{"formula": "In7GaPAs7", "sg": "P1, #1", "case": "neutral Ga(As) (site 4 of 7), 32-atom cell", "xc": "DFT (r2SCAN)", "computed HOMO-LUMO gap [eV]": 0.000}
{"formula": "ZrSnS3Se", "sg": "Pmn21, #31", "case": "ultrathin sheet, 1 layer", "xc": "HSE06+D3", "mean nearest-neighbor separation [Å]": 2.570, "height difference Δz between the highest and lowest atoms [Å]": 3.067, "cell length a [Å]": 3.684, "b-axis lattice constant [Å]": 6.476}
{"formula": "FePt4Ni4", "sg": "I4/mmm, #139", "xc": "DFT (r2SCAN)", "DOS near E_F (about ±0.2 eV) [states/eV per atom]": 0.614, "degree of spin polarisation around E_F [%]": -51.38, "largest local magnetic moment (spin contribution) [μ_B]": 3.364}
{"formula": "TaNb2Mn3", "sg": "P4/mmm", "case": "neutral Mn vacancy (next to 4 Nb and 4 Ta), 24-atom cell", "xc": "HSE12s", "DOS near E_F (about ±0.4 eV) [states/eV per atom]": 0.305}
{"formula": "Cd2BiSbO6", "sg": "R3, #146", "xc": "DFT-PBEsol", "C33 [GPa]": 131.0, "C44 [GPa]": 31.94, "maximum phonon frequency at Γ (simulation cell) [cm-1]": 635.4, "mixing energy relative to CdBiO3 and CdSbO3 in the R3 structure [meV/atom]": -121.0, "VRH Poisson's ratio": 0.353, "isotropic aggregate V_P [km s⁻¹]": 4.629}
{"formula": "SnMoSe3Te", "sg": "Pm, #6", "case": "ultrathin sheet, 2 layers", "xc": "HSE12s", "DOS near E_F (about ±0.2 eV) [states/eV per atom]": 0.218}
{"formula": "HgZnS2", "sg": "P-4m2, #115", "case": "In(Hg), 1 in 8", "xc": "DFT (r2SCAN)", "computed maximum gap around the Fermi energy [eV]": 0.903, "computed HOMO-LUMO gap [eV]": 0.000}
{"formula": "(001)-oriented TmAu2 surface", "sg": "I4/mmm, #139", "case": "4.5 Å film", "xc": "DFT (r2SCAN)", "surface energy [J/m^2]": 0.97}
{"formula": "(010)-oriented W2GeSi3 surface", "sg": "Immm, #71", "case": "7.9 Å film", "xc": "DFT (LDA)", "work function φ [eV]": 4.49}
{"formula": "famatinite-type Cu3AsSe4", "case": "Mg(As), 1 in 4", "xc": "optB88-vdW", "DOS near E_F (about ±0.4 eV) [states/eV per atom]": 0.506}
{"formula": "Fe4PdNi7", "sg": "Cmmm, #65", "xc": "PET-OMat-S (machine-learned potential)", "heat of formation [eV per atom]": -0.01}
{"formula": "MgCd2Zn3Se6", "sg": "P3m1, #156", "case": "neutral Vac(Se) (site 5 of 6), 36-atom cell, from the pure elements", "xc": "hybrid DFT (HSE06)", "remark": "doubtful: it includes the strain energy of another functional's geometry", "formation energy E_f [eV]": 3.87}
{"formula": "(110)-oriented TaPt surface", "sg": "P4/mmm, #123", "case": "13.8 Å film", "xc": "r²SCAN+SOC", "surface energy [J/m^2]": 2.77}
{"formula": "In4GaAs5", "sg": "I-4", "xc": "PET-MAD-S 1.6 (machine-learned potential)", "bulk modulus B [GPa]": 56}
{"formula": "Ag3BiTe4", "sg": "C2/m, #12", "case": "neutral Bi(Ag) (site 2 of 2), 24-atom cell", "xc": "DFT (r2SCAN)", "mean radial shift ⟨Δr⟩ of the defect's first neighbours (negative if inward) [Å]": 0.098, "largest atomic shift in the host crystal [Å]": 0.380}
{"formula": "CaPdCuGa2", "sg": "I-4m2", "case": "(100) surface, 8.5 Å film", "xc": "hybrid DFT (HSE06)", "remark": "doubtful", "DOS near E_F (about ±0.2 eV) [states/eV per atom]": 0.366}